Calculated properties

Within HSE06, oxygen vacancy in amorphous In–Ga–Zn–O (In:Ga:Zn = 1:2:1) (171-atom model no. 8, EF = E_CBM, chemical potential from ½O2) (remark: a learned potential made the glass; not checked against measurements) is found to have a min. E_f over sites (charge state 0) of 2.51 eV.
Within HSE06, H interstitial in amorphous In-Ga-Zn-O (In:Ga:Zn = 1:1:2) (162-atom model no. 7, EF = E_CBM, chemical potential from ½H2) (remark: a learned potential made the glass; not checked against measurements; includes a lasting rearrangement of the glass) is found to have an energy of formation at the most favourable site as a hydroxyl group with two neighbouring trapped electrons (charge -1) of 0.08 eV.
an O vacancy in amorphous InGaZnO4 of low density (4.75 g/cm³) (168-atom sample no. 5, Fermi level at the conduction band minimum, against ½O2) was studied in HSE06 (relaxed in HSE06) (remark: a learned potential made the glass; not checked against measurements), where its min. E_f over sites (charge state +2) equals 3.14 eV and its min. E_f over sites (charge state 0) equals 2.58 eV.
Within DD-PBE0, a-In2O3 containing one V_O (180-atom model no. 5, EF = E_CBM, chemical potential from ½O2) (remark: a learned potential made the glass; not checked against measurements) is found to have a min. E_f over sites (charge state +2) of 1.32 eV and a min. E_f over sites (charge state 0) of 2.26 eV.
O-vacancy defect in an a-In-Zn-O film composition of In:Zn = 1:2 (atomic) (156-atom model no. 2, EF = E_CBM, chemical potential from ½O2) was studied in r2SCAN (remark: a learned potential made the glass; not checked against measurements; corrected for the glass's own relaxation), where its min. E_f over sites (charge state +2) equals 1.31 eV and its min. E_f over sites (charge state 0) equals 2.60 eV.
Within HSE06 (relaxed in HSE06), O-vacancy defect in an a-In-Zn-O film composition of In:Zn = 1:5 (atomic) (mean over samples, EF = E_CBM, vs. ½O2) (remark: a learned potential made the glass; not checked against measurements) is found to have a min. E_f over sites (charge state +2) of 1.85 eV and a min. E_f over sites (charge state 0) of 2.47 eV.
interstitial H in amorphous Ga-Zn-O with an Ga/Zn atomic ratio of 1/5 (150-atom model no. 3, EF = E_CBM, chemical potential from ½H2) was studied in HSE06 (relaxed in HSE06) (remark: a learned potential made the glass; not checked against measurements), where its min. E_f over sites (charge state +1) equals -0.63 eV, its defect formation energy at the lowest-energy site (q = -1, only the hydride counted for q = -1) equals 0.43 eV and its energy of formation at the most favourable site as a hydroxyl group with two neighbouring trapped electrons (charge -1) equals 0.20 eV.
Within r2SCAN, interstitial H in amorphous In-Ga oxide (In:Ga = 1:1) (180-atom sample no. 2, Fermi level at the conduction band minimum, against ½H2) (remark: a learned potential made the glass; not checked against measurements) is found to have a min. E_f over sites (charge state +1) of -1.21 eV and a defect formation energy at the lowest-energy site (q = -1, only the hydride counted for q = -1) of 1.05 eV.
H interstitial in amorphous In-Ga-Zn-O (In:Ga:Zn = 2:1:1) (171-atom model no. 7, EF = E_CBM, chemical potential from ½H2) was studied in HSE06 (relaxed in HSE06) (remark: a learned potential made the glass; not checked against measurements; includes a lasting rearrangement of the glass), where its energy of formation at the most favourable site as a hydroxyl group with two neighbouring trapped electrons (charge -1) equals -0.21 eV.
oxygen vacancy in amorphous In–Ga–Zn–O (In:Ga:Zn = 4:1:1) (174-atom model no. 1, EF = E_CBM, chemical potential from ½O2) was studied in r2SCAN (remark: a learned potential made the glass; not checked against measurements; corrected for the glass's own relaxation), where its min. E_f over sites (charge state +2) equals 1.14 eV.
Within r2SCAN, H interstitial in amorphous In-Ga-Zn-O (In:Ga:Zn = 5:1:6) (162-atom model no. 5, EF = E_CBM, chemical potential from ½H2) (remark: a learned potential made the glass; not checked against measurements; the trap may ionise in a larger cell) is found to have an energy of formation at the most favourable site as a hydroxyl group with two neighbouring trapped electrons (charge -1) of 0.28 eV.
Within HISS, O-vacancy defect in an a-Ga-Zn-O film composition of Ga:Zn = 2:1 (atomic) (168-atom model no. 7, EF = E_CBM, chemical potential from ½O2) (remark: a learned potential made the glass; not checked against measurements; corrected for the glass's own relaxation) is found to have a min. E_f over sites (charge state +2) of 3.63 eV.
Within HSE06, H interstitial in amorphous In-Ga-Zn-O (In:Ga:Zn = 4:2:3) (168-atom model no. 4, EF = E_CBM, chemical potential from ½H2) (remark: a learned potential made the glass; not checked against measurements; includes a lasting rearrangement of the glass) is found to have an energy of formation at the most favourable site as a hydroxyl group with two neighbouring trapped electrons (charge -1) of 0.20 eV.
Within r2SCAN, interstitial H in amorphous In-Ga-O with an In/Ga atomic ratio of 1/5 (180-atom model no. 8, EF = E_CBM, chemical potential from ½H2) (remark: a learned potential made the glass; not checked against measurements) is found to have a min. E_f over sites (charge state +1) of -0.78 eV, a defect formation energy at the lowest-energy site (q = -1, only the hydride counted for q = -1) of 0.59 eV and an energy of formation at the most favourable site as a hydroxyl group with two neighbouring trapped electrons (charge -1) of -0.02 eV.
interstitial H in amorphous In-Ga oxide (In:Ga = 2:1) (180-atom sample no. 1, Fermi level at the conduction band minimum, against ½H2) was studied in r2SCAN (remark: a learned potential made the glass; not checked against measurements), where its min. E_f over sites (charge state +1) equals -1.53 eV, its defect formation energy at the lowest-energy site (q = -1, only the hydride counted for q = -1) equals 1.24 eV and its energy of formation at the most favourable site as a hydroxyl group with two neighbouring trapped electrons (charge -1) equals 0.40 eV.
H interstitial in amorphous In-Ga-Zn-O (In:Ga:Zn = 2:3:1) (mean over samples, EF = E_CBM, vs. ½H2) was studied in DD-PBE0 (remark: a learned potential made the glass; not checked against measurements), where its min. E_f over sites (charge state +1) equals -0.62 eV and its defect formation energy at the lowest-energy site (q = -1, only the hydride counted for q = -1) equals 0.13 eV.
O-vacancy defect in an a-In-Zn-O film composition of In:Zn = 1:1 (atomic) (mean over samples, EF = E_CBM, vs. ½O2) was studied in r2SCAN (remark: a learned potential made the glass; not checked against measurements), where its min. E_f over sites (charge state +2) equals 1.45 eV and its min. E_f over sites (charge state 0) equals 2.54 eV.
Within r2SCAN, an O vacancy in amorphous In-Zn oxide (In:Zn = 2:1) (168-atom sample no. 1, Fermi level at the conduction band minimum, against ½O2) (remark: a learned potential made the glass; not checked against measurements) is found to have a min. E_f over sites (charge state +2) of 1.24 eV and a min. E_f over sites (charge state 0) of 2.29 eV.
interstitial H in amorphous Ga-Zn-O with an Ga/Zn atomic ratio of 5/1 (174-atom model no. 2, EF = E_CBM, chemical potential from ½H2) was studied in HSE06 (relaxed in HSE06) (remark: a learned potential made the glass; not checked against measurements; includes a lasting rearrangement of the glass), where its energy of formation at the most favourable site as a hydroxyl group with two neighbouring trapped electrons (charge -1) equals -0.17 eV.
interstitial H in amorphous In-Ga oxide (In:Ga = 1:2) (180-atom sample no. 5, Fermi level at the conduction band minimum, against ½H2) was studied in r2SCAN (remark: a learned potential made the glass; not checked against measurements; includes a lasting rearrangement of the glass), where its energy of formation at the most favourable site as a hydroxyl group with two neighbouring trapped electrons (charge -1) equals 0.25 eV.
Within HSE06 (relaxed in HSE06), interstitial H in amorphous In-Ga-Zn oxide (In:Ga:Zn = 1:3:2) (168-atom sample no. 5, Fermi level at the conduction band minimum, against ½H2) (remark: a learned potential made the glass; not checked against measurements; includes a lasting rearrangement of the glass) is found to have an energy of formation at the most favourable site as a hydroxyl group with two neighbouring trapped electrons (charge -1) of 0.27 eV.
H interstitial in amorphous In-Ga-Zn-O (In:Ga:Zn = 3:1:1) (168-atom model no. 4, EF = E_CBM, chemical potential from ½H2) was studied in HSE06 (relaxed in HSE06) (remark: a learned potential made the glass; not checked against measurements), where its min. E_f over sites (charge state +1) equals -1.08 eV and its defect formation energy at the lowest-energy site (q = -1, only the hydride counted for q = -1) equals 0.92 eV.
oxygen vacancy in amorphous In–Ga–Zn–O (In:Ga:Zn = 10:1:1) (177-atom model no. 3, EF = E_CBM, chemical potential from ½O2) was studied in HSE06 (relaxed in HSE06) (remark: a learned potential made the glass; not checked against measurements), where its min. E_f over sites (charge state 0) equals 2.28 eV.
Within HSE06, H interstitial in amorphous In-Ga-Zn-O (In:Ga:Zn = 3:2:1) (174-atom model no. 2, EF = E_CBM, chemical potential from ½H2) (remark: a learned potential made the glass; not checked against measurements) is found to have a min. E_f over sites (charge state +1) of -1.10 eV and a defect formation energy at the lowest-energy site (q = -1, only the hydride counted for q = -1) of 0.67 eV.